Within HSE06 hybrid DFT, vanadium replacing molybdenum (site 2 of 4) in TiMo7 (P4/mmm) (on 1 of 28 sublattice sites) is found to have a substitutional energy of -0.2 eV. Sn(Hg) in CdHgZnS3 (P21) (on 1 of 6 sublattice sites) was studied in r2SCAN+SOC (remark: doubtful: it includes the strain energy of another functional's geometry), where its substitutional energy equals 0.5 eV. Bi substituting for Mg in MgAl2O4 spinel (Fd-3m) (1 in 8) was studied in SevenNet-l3i5 (machine-learned potential), where its substitutional energy equals 7.3 eV. Sn(In) in Mg2RuIn (P63/mmc) (on 1 of 8 sublattice sites) was studied in DFT-LDA (remark: doubtful: it includes the strain energy of another functional's geometry), where its substitutional energy equals -0.4 eV. Al(Ga) in AgCd2GaSe4 (I-42m) (on 1 of 5 sublattice sites) was studied in vdW-DF3-opt2 (remark: doubtful: it includes the strain energy of another functional's geometry), where its substitutional energy equals -0.8 eV. Within vdW-DF-C09, Ir(Ge) in cristobalite-type GeO2 (P41212) (on 1 of 8 sublattice sites) (remark: doubtful: it includes the strain energy of another functional's geometry) is found to have a substitutional energy of 5.4 eV. Within MACE-MPA-0 (machine-learned potential), Ti substituting for Sn in alpha-Sn (Fd-3m) (1 in 32) is found to have a substitutional energy of 1.6 eV. Pd(In) in CdIn2O4 (I41/amd) (on 1 of 8 sublattice sites) was studied in HSE06 hybrid DFT (remark: doubtful: it includes the strain energy of another functional's geometry), where its substitutional energy equals 4.2 eV. Within r2SCAN+SOC, Sb(Te) (site 1 of 6) in Sn3Ge5Se2Te6 (Cm) (on 1 of 18 sublattice sites) (remark: doubtful: it includes the strain energy of another functional's geometry) is found to have a substitutional energy of 0.7 eV. In substituting for Ge in BeAg2GeS4 (I-4) (1 in 4) was studied in r2SCAN+D3(BJ) (remark: doubtful: it includes the strain energy of another functional's geometry), where its substitutional energy equals 0.2 eV. Sn(Ga) (site 1 of 3) in Ga3Al5N7As (Cm) (on 1 of 6 sublattice sites) was studied in r2SCAN+SOC (remark: doubtful: it includes the strain energy of another functional's geometry), where its substitutional energy equals 2.6 eV. Within DFT (PBEsol), Ga(Sn) in BaCu2SnSe4 (Ama2) (on 1 of 4 sublattice sites) is found to have a substitutional energy of -0.3 eV.